First-principles data

Cs2BeO2 (space group C2/m), neutral vacant Cs site (5-fold site), 30-atom cell | r2SCAN | average outward displacement of the defect's nearest neighbors 0.127 Å | largest atomic shift in the host crystal 0.379 Å
ZnAlGaSe2S2 (space group P222) | r2SCAN | polycrystalline shear modulus in the Voigt-Reuss-Hill approximation 32.06 GPa | VRH Young's modulus 80.61 GPa | ν (Hill average) 0.257 | polycrystalline longitudinal elastic wave velocity vl 4.892 km/s | transverse sound velocity vt of the polycrystalline aggregate 2.797 km/s | Debye temperature ΘD from the average sound velocity 329.1 K